First-principles data

| formula | space group | case | functional | remark | result |
|---|---|---|---|---|---|
| Pb3CdS2Se2 | R3m | +3.6% shear strain between [11-20] and [1-100] | LDA | - | computed band gap 0.26 eV |
| As2 O6 Sr1 | C2/m, No. 12 | - | PBEsol | without LO-TO splitting | top optical phonon 828 cm⁻¹ |
| Cs3SO4F | P-43m | - | DD-RSH-CAM | - | computed band gap 9.24 eV |
| Cd1 Cs1 Sb1 | P63/mmc, No. 194 | - | HSE06 | - | computed band gap 0.64 eV |
| Hf1 Nb1 | Fd-3m, No. 227 | - | r2SCAN | - | volume 19.9 Å³ per atom |
| ordered LiGaS1.5Se0.5 | C2, No. 5 | - | HISS | - | mean electron mass 0.33 electron masses |
| ordered K1.5Rb0.5GeAs2 | Cm, No. 8 | +1% uniaxial strain along [100] | r2SCAN | doubtful | static permittivity 10.7 |
| orthorhombic BeSiN2 | - | -0.8% biaxial strain in the (001) plane | r2SCAN | - | longest distance from Be to its first shell of neighbours 1.775 Å; strain normal to the (001) plane 0.231 % |
| Al1 In2 Ir3 | P4/mmm, No. 123 | +1.2% biaxial strain in the (001) plane | r2SCAN+SOC | - | density of states within about 0.2 eV of the Fermi level 0.310 states/eV per atom; energy relative to the unstrained cell 3.169 meV/atom; mean in-plane stress, positive in tension 2.738 GPa |
| Co1 Mn1 Ni4 | Pmm2, No. 25 | at 10 GPa | PET-OMat-S (machine-learned potential) | - | lowest optical phonon at the zone centre (negative if imaginary) 118.2 cm⁻¹ |
| Al1 Lu1 Nb2 O8 | Cm, No. 8 | - | PBEsol | - | mean electronic relative permittivity 4.366; long-wavelength refractive index (mean over directions) 2.089 |
| C1 F2 Sc2 | R-3m, No. 166 | - | r2SCAN+D3(BJ) | - | mean electron mass 0.68 electron masses |